[rev-vdW-DF2] Lu2CAt2 (P-3m1, trigonal), sheet, 2 layers thick: EA = 4.20 eV
[r²SCAN+SOC] Hf9TiIn2 (P4/mmm, tetragonal), neutral hydrogen interstitial (H_i), supercell of 24 atoms: electronic DOS in a window of about ±0.4 eV centered on the Fermi energy = 0.945 states/eV per atom
[HSE06] CsVI3 (P6_3/mmc, hexagonal), (10-10)-oriented surface, d_slab = 13.8 Å (remark: not the ground state): largest single-site spin moment (m_max) = 2.811 μB
[LDA] Mg3RhPd2Ga3 (P-62m), Sn substituting for Mg, 1 in 9 (remark: doubtful: it includes the strain energy of another functional's geometry): ΔE_sub = 0.45 eV
[r²SCAN+D3(BJ)] Y3Pd2 (P4/mbm, tetragonal), (100)-oriented surface, d_slab = 7.7 Å: electronic DOS in a window of about ±0.2 eV centered on the Fermi energy = 1.074 states/eV per atom
[HSE06] Mg2Cd2Se3Te (Cm, monoclinic), neutral vacancy on the cadmium sublattice (V_Cd) (next to 2 Se and 2 Te), supercell of 32 atoms: computed widest DOS gap near the Fermi level E_F = 1.918 eV, computed HOMO-LUMO energy gap ΔE_HL = 1.918 eV
[PET-MAD-S 1.6 (machine-learned potential)] Cd4HgS5 (Imm2, orthorhombic): formation enthalpy = -0.71 eV/atom
[r2SCAN] HfTi2Te3 (P-62c, hexagonal): average volume per atom = 22.1 Å³ per atom
[PBEsol] LaFeSi3 (I4mm): incompressibility = 123 GPa
[r2SCAN] Ir2CoZn, (110) film, about 8 Å thick, with ruthenium in place of the outermost cobalt (remark: doubtful): E_vac − E_F = 5.09 eV
[r2SCAN] GdIrIn (P31m, trigonal), manganese on the iridium site (Mn_Ir) (next to 6 Gd and 3 In), site fraction 1/9: electronic DOS in a window of about ±0.4 eV centered on the Fermi energy = 0.666 states/eV per atom, spin polarisation near the Fermi level = 2.47 %, total spin magnetic moment of the cell = 69.83 μB, largest single-site spin moment (m_max) = 7.149 μB
[PBEsol] Ti2PtCuAl2 (P-6m2, hexagonal), (11-20)-oriented surface, d_slab = 6.5 Å: electronic DOS in a window of about ±0.2 eV centered on the Fermi energy = 0.983 states/eV per atom